DFT results

Crystal	System	Method	Height of the tungsten atom over the uppermost atoms of the pristine surface [angstrom]	Displacement Δr of W from its nominal lattice site [angstrom]	Distance between W and the closest Si atom [angstrom]	Distance between W and the closest Ti atom [angstrom]	q_Bader(W) [e]	Maximum host-atom displacement Δr_max [angstrom]
W in place of one Ti atom 3.1 Å below the Si/Ti-terminated TiSi(210) surface	axes b < c < a	rev-vdW-DF2	-3.13	0.04	2.57	2.88	0.07	0.11